Computed values

According to r2SCAN+rVV10, Y2ON (I41/amd, tetragonal) has a formation energy from the elements of -2.66 eV per atom.
At the HSEsol level, SnGaInHgP4 (I-4, tetragonal) shows a formation energy from the elements of -0.21 eV per atom.
According to HSE06, Hf2ThO6 (Pnma, orthorhombic) has a formation energy from the elements of -3.72 eV per atom.
At the r2SCAN+rVV10 level, MgCa3Se4 (Cmmm, orthorhombic) shows a formation energy from the elements of -2.09 eV per atom.
According to r2SCAN, In4SrBa3O10 (P42/mmc, tetragonal) has a formation energy from the elements of -2.30 eV per atom.
At the r2SCAN level, WTa2AlLiO10 (P-421m, tetragonal) shows a formation energy from the elements of -2.87 eV per atom.
At the r2SCAN+rVV10 level, SnRb2Br4 (Cmmm, orthorhombic) shows a formation energy from the elements of -1.47 eV per atom.
At the r2SCAN+U level, V3Ca5O13 (P-6, hexagonal) shows a formation energy from the elements of -2.98 eV per atom.
According to r2SCAN, AgLaOSe (P4/nmm, tetragonal) has a formation energy from the elements of -2.22 eV per atom.
At the r2SCAN level, Ga3Si6N11 (P-62m, hexagonal) shows a formation energy from the elements of -0.92 eV per atom.
At the r2SCAN level, palladium(II) selenide (PdSe) (R3m, rhombohedral) shows a formation energy from the elements of -0.32 eV per atom.
At the r2SCAN+rVV10 level, Al13AsP10S3 (P3) shows a formation energy from the elements of -0.80 eV per atom.
According to r2SCAN, beryllium silicon nitride (BeSiN2) (Pmc21, orthorhombic) has a formation energy from the elements of -1.39 eV per atom.
According to r2SCAN, Al2NbHf (I4/mmm, tetragonal) has a formation energy from the elements of -0.40 eV per atom.
According to r2SCAN, SnMgAs2 (P-4m2, tetragonal) has a formation energy from the elements of -0.39 eV per atom.
According to HSEsol, spinel ZnGa2O4 (Fd-3m) has a formation energy from the elements of -1.98 eV per atom.